We ran DFT (r2SCAN) on Rh2CuAl3 [P4/mmm] and found that its V_zz(Rh) is 1.54 ×10²¹ V/m², its asymmetry parameter η of the Rh EFG tensor is 0.00, its V_zz(Cu) is -1.02 ×10²¹ V/m², its asymmetry parameter η of the Cu EFG tensor is 0.00, its Cu NQCC (absolute value) is 5.42 MHz and its highest zero-field quadrupole resonance frequency of the Cu nuclei is 2.71 MHz.